crystal & symmetry & case & functional & calculated band gap [eV] \\
\hline
orthorhombic SnPbGe$_{4}$Si$_{10}$ & Amm2 & (010) in-plane biaxial strain of +0.75% & r2SCANh & 1.0 \\